DFT results

Calculations on the etch reaction 1/2 Ga2O3(s) + 3 HCl(g) + CH3CN(g) → GaCl3(CH3CN)(g) + 1.5 H2O(g) of Ga2O3 (bulk) (C2/m) with HSE06-D3(BJ)//r2SCAN+rVV10 (remark: only r2SCAN+rVV10 has a lab check's verdict) yield an overall reaction energy per atom removed of -1.04 eV. Calculations on the reaction In* + 3 F* + 2 CH3SH(g) → In vacancy + InF(SCH3)2(g) + 2 HF(g) at a top In atom (originally bonded to 6 F) on InF3(01-12) surface (1.17 nm^2 surface supercell) with ωB97M-V//r2SCAN+rVV10 (remark: r2SCAN+rVV10 missed its lab check on which materials etch) yield an overall reaction energy per atom removed of 4.05 eV.